First-principles data

MACE-MPA-0 (machine-learned potential) run on tetragonal AlAgCu2 in P4mm, No. 99 finished: formation enthalpy = -0.07 eV per atom
PET-MAD-S 1.6 (machine-learned potential) run on tetragonal Ca3AlN3 in P4/mmm, No. 123 finished: GH = 43.33 GPa, VRH-averaged elastic modulus E = 109.2 GPa, elastic constant C11 = 135.4 GPa, elastic constant C12 = 38.02 GPa, elastic constant C13 = 48.28 GPa, elastic constant C33 = 144.7 GPa